Simulation summary

When an O vacancy holding one H in amorphous In-Mg oxide (In:Mg = 5:1) (6 sampled sites that can trap electrons, Fermi level at the conduction band minimum) is calculated with DD-PBE0 (remark: a learned potential made the glass; not checked against measurements), the proportion of sites with a stable charge of +1 is 100 %.
We ran r2SCAN meta-GGA on a single H trapped at an O vacancy in amorphous Sn–Zn–O with an Sn:Zn cation ratio of 1:1 (sample of 12 electron-trapping sites, Fermi energy at the conduction band edge) (remark: a learned potential made the glass; not checked against measurements) and found that its proportion of sites with a stable charge of +1 is 92 % and its proportion of sites with a stable charge of -1 is 8 %.
We ran HSE06 hybrid DFT on a single H trapped at an O vacancy in amorphous In–Y–O with an In:Y cation ratio of 5:1 (sample of 6 electron-trapping sites, Fermi energy at the conduction band edge) (remark: a learned potential made the glass; not checked against measurements) and found that its proportion of sites with a stable charge of +1 is 100 %.